third transition state in the aqueous cleavage of the Si-Ge bond of Si(GeH3)2F-GeH3 (a cluster model of SiGe) by water, 3 further explicit waters, in pure water, associative path; at this point: 2 H transfers by ωB97M-V/SMD//B3LYP-D4 -> IAO-derived charge of the silicon center 1.18 e, charge of the departing Ge atom in the intrinsic atomic orbital basis -0.13 e
reaction H2* → 2 H* on Ni/Si-terminated NiSi(111) precovered with 2.6 Si per nm², surface cell area 1.16 nm² by RPBE//rev-vdW-DF2 (remark: it binds differently on the clean surface) -> transition-state energy relative to that on the clean surface, both referenced to the gas phase 0.34 eV
the gas-phase dissociative electron attachment e⁻ + Mg(CF3)Cl → Mg(CF3)⁻ + Cl by ωB97M-V//ωB97X-D3(BJ) (remark: not checked against measurements) -> minimum energy thermochemically required for the reaction at 0 K 3.18 eV
Mo((CH3)3CN)2(N(CH3)2)2 adsorbed on Si-terminated Mo5Si3(110) by detailed balance with unit sticking on r²SCAN+rVV10//rev-vdW-DF2 (remark: the same calculation in rev-vdW-DF2 missed its lab check on binding energies; some starts fell apart, so it may be short-lived) -> log10 k_des (s⁻¹) at 200 °C -3.8, log10 k_des (s⁻¹) at 300 °C 0.8, log10 k_des (s⁻¹) at 400 °C 4.0